Calculated properties

Q: What does r2SCAN+SOC give for cubic LiBa4Bi3O12 (Im-3m)?
A: The valence spin splitting is 0.00 meV, the valence spin splitting coefficient α is 0.00 eV Å, the conduction spin splitting is 0.00 meV and the conduction spin splitting coefficient α is 0.00 eV Å.

Task: estimate the r2SCAN+SOC result for triclinic ordered Hf0.75Zr0.25O2 (P1).
Answer: valence spin splitting 0.00 meV, valence spin splitting coefficient α 0.05 eV Å and conduction spin splitting 54 meV